crystal, symmetry, system, functional, ε_⊥ (normal to the (0001) plane) [%]
W2N, P-31m, +2% biaxial strain in the (0001) plane, GGA-PBE, -2.426